Simulation summary

With HSE06 on r2SCAN geometries, we obtain for a Zn atom (bonded to 3 O; to 4 O without the defect; 2.58 Å from the defect) at an O vacancy (charge 0; the missing O was bonded to 1 In, 1 Ga and 2 Zn; nearest metals Ga at 1.7 Å, In at 1.8 Å, Zn at 2.5 Å, Zn at 2.6 Å and Ga at 3.4 Å) in amorphous InGaZnO4 (cooled at 270 K/ps) (remark: such values missed their lab check; a learned potential made the glass) a C_Q (e²qQ/h) of ⁶⁷Zn of 59.0 MHz.